Simulation summary

CsRbCa$_2$HfNb$_2$O$_{10}$ (space group #14) | r²SCAN | heat of formation: -3.07 eV/atom